Calculated properties

With r²SCAN on HSE06 geometries, we obtain for a Mo_Zr center in monoclinic zirconium oxide (P21/c) (charge +1, spin 1/2, about C1 symmetry, nucleus: Mo with 7 O at 1.88 to 2.31 Å, part of the defect and with the most spin) (remark: transition-metal guests' couplings missed their lab check; the orbital term is left out, and may be large) an isotropic ⁹⁵Mo hyperfine coupling a of 79.9 MHz and an anisotropic ⁹⁵Mo hyperfine constant b (A∥ = a + 2b) of -32.2 MHz.